Computed values

Q: What does transition-state theory with Eckart tunneling on ωB97M-V//ωB97X-D3(BJ) give for the gas-phase silylation Ti(N(CH3)2)2Cl2 + Si2H6 → Ti(N(CH3)2)(SiH3)Cl2 + SiH3N(CH3)2 (remark: not checked against measurements)?
A: The log10 of the reaction probability per collision (100 °C, high-pressure limit) is -22.2, the log10 of the reaction probability per collision (200 °C, high-pressure limit) is -19.0, the log10 of the reaction probability per collision (300 °C, high-pressure limit) is -16.9 and the log10 of the reaction probability per collision (400 °C, high-pressure limit) is -15.4.